First-principles data

When interstitial P in zinc-blende InP [F-43m] (in its lowest form at each charge) is calculated with HSE, the relaxation volume (charge +1, Fermi level at the valence band top) is 22.6 Å³, the relaxation volume (charge +1, Fermi level at the conduction band bottom) is 36.8 Å³, the slope of the formation energy with tensile biaxial strain in the (001) plane (charge +1, Fermi level at the valence band top, minimum over orientations) is -162 meV/%, the slope of the formation energy with tensile biaxial strain in the (001) plane (charge +1, Fermi level at the valence band top, maximum over orientations) is 52 meV/%, the slope of the formation energy with tensile strain under uniaxial stress along [110] (charge +1, Fermi level at the valence band top, minimum over orientations) is -84 meV/% and the slope of the formation energy with tensile strain under uniaxial stress along [110] (charge +1, Fermi level at the valence band top, maximum over orientations) is 53 meV/%.
When the reaction BuSH → SBu* + H* (by S-H scission, opening one of the surface's Si-Si bonds; BuSH = butanethiol) on Si(100)-(2×1), with one H on each dimer atom (1.18 nm² cell, gas at 10 Pa) is calculated with transition-state theory on ωB97M-V//r²SCAN+rVV10 (remark: r2SCAN+rVV10 missed its lab check on sticking probabilities), the log10 of the net rate per site in s⁻¹, ignoring competing reactions (150 °C) is -13.5, the log10 of the net rate per site in s⁻¹, ignoring competing reactions (250 °C) is -11.0, the log10 of the net rate per site in s⁻¹, ignoring competing reactions (350 °C) is -9.2 and the log10 of the net rate per site in s⁻¹, ignoring competing reactions (450 °C) is -8.0.
We ran DFT-LDA on an antiparallel HfS$_2$/GaS heterobilayer with AbbA CbA stacking (HfS$_2$ on top) (registry given bottom first, anions in caps, strained to a shared lattice constant a) (remark: not checked against measurements) and found that its energy relative to AbbA BaC stacking is -20.59 meV per unit cell, its interlayer spacing between the facing atomic planes is 2.846 Å, its electrostatic potential step (vacuum above minus below) is -60.0 mV, its interlayer shear mode of rigid layers is 19.3 cm-1 and its interlayer breathing mode of rigid layers is 33.2 cm-1.
We ran r²SCAN on an In atom (bonded to 5 O at 2.02 to 2.57 Å) in low-density amorphous InGaZnO$_4$ (5.24 g/cm³) (quenched sample no. 1, free of defects) (remark: such values missed their lab check, which had only other elements; a learned potential made the glass) and found that its quadrupole coupling C_Q of ¹¹⁵In is 263 MHz and its field-gradient asymmetry η is 0.70.